Computed values

[DD-RSH-CAM] α-quartz GeO2 in P3121, Y on Ge's site (remark: this method missed its lab check on levels): classical barrier for nonradiative electron capture in the 0 charge state = 0.93 eV